First-principles data

r2SCAN+rVV10 predicts that La3YS6 (R-3, No. 148) (600 K) has a frequency below which heat is carried (50%) of 36 cm-1 and a frequency below which heat is carried (90%) of 94 cm-1.

r2SCAN+rVV10 gives CuSbAs2 (I-42d, No. 122) (300 K) a frequency below which heat is carried (50%) of 42 cm-1 and a frequency below which heat is carried (90%) of 87 cm-1.

r²SCAN predicts that Sr2Bi2O5 (P21/m) (at 600 K) has a frequency below which heat is carried (50%) of 34 cm-1 and a frequency below which heat is carried (90%) of 130 cm-1.

r²SCAN gives Cu2GaAlS4 (I-42m, No. 121) (600 K) a frequency below which heat is carried (50%) of 38 cm-1 and a frequency below which heat is carried (90%) of 88 cm-1.

r²SCAN gives Sr2TmTaO6 (P2_1/c, No. 14) (600 K) a frequency below which heat is carried (50%) of 60 cm-1 and a frequency below which heat is carried (90%) of 261 cm-1.

r²SCAN predicts that CdZnS2 (I-42d) (at 300 K) has a frequency below which heat is carried (50%) of 38 cm-1 and a frequency below which heat is carried (90%) of 77 cm-1.

r2SCAN+rVV10 gives Tm(OH)2Cl (P2_1/m, No. 11) (300 K) a frequency below which heat is carried (50%) of 56 cm-1 and a frequency below which heat is carried (90%) of 162 cm-1.

r²SCAN predicts that BaSnV2O8 (P-3, No. 147) (300 K) has a frequency below which heat is carried (50%) of 82 cm-1 and a frequency below which heat is carried (90%) of 346 cm-1.